Calculated properties

With r2SCAN+rVV10, we obtain for VPtTe4 (space group P2/m) (at 8 GPa) a theoretical energy gap of 0.00 eV.
With DFT-PBE, we obtain for monoclinic B6AlSb7 (space group Cm) (+2.4% uniaxial deformation along [100]) (remark: doubtful: the gap is so narrow that the bands may be crossed or inverted) a theoretical energy gap of 0.12 eV.
With MS2, we obtain for trigonal W2SeTe3 (space group P3m1) (under biaxial strain of +2.4% in the (0001) plane) a theoretical energy gap of 0.38 eV.
Calculations on Cd3MgSe3Te (space group P3m1) with DFT-PBEsol yield a theoretical energy gap of 0.60 eV.
Calculations on orthorhombic TiZr2HfO8 (space group Cmm2) (under biaxial strain of -4.5% in the (001) plane) with DFT-HSE06 yield a theoretical energy gap of 4.48 eV.
Calculations on cubic KTe2O6 (space group Fd-3m) with DFT-PBE yield a theoretical energy gap of 0.00 eV.
Calculations on α-Ge3N4 (under biaxial strain of +0.5% in the (0001) plane) with HSE06@PBE yield a theoretical energy gap of 3.86 eV.
Calculations on W2MoTaN4 (space group P3m1) with DFT-PBEsol yield a theoretical energy gap of 0.00 eV.